Simulation summary

When the elementary step CHCCHCCHCO* + * → CHCCHCCH* + CO* on Ru(0001) is calculated with harmonic transition-state theory on rev-vdW-DF2 (remark: this method missed its lab check on barriers), the log10 of the forward rate constant in s⁻¹ (200 °C) is 3.5, the log10 of the forward rate constant in s⁻¹ (300 °C) is 5.3, the log10 of the forward rate constant in s⁻¹ (400 °C) is 6.5 and the log10 of the backward rate constant in s⁻¹ (300 °C, per site at unit coverages) is 1.4.

We ran harmonic transition-state theory on optB88-vdW//rev-vdW-DF2 on the elementary step SiH2N(CH3)2* + * → N(CH3)2* + SiH2* on Mo(111) (remark: the same calculation in rev-vdW-DF2 missed its lab check on barriers) and found that its log10 of the forward rate constant in s⁻¹ (200 °C) is 7.8, its log10 of the forward rate constant in s⁻¹ (300 °C) is 8.9, its log10 of the forward rate constant in s⁻¹ (400 °C) is 9.6 and its log10 of the backward rate constant in s⁻¹ (300 °C, per site at unit coverages) is 7.0.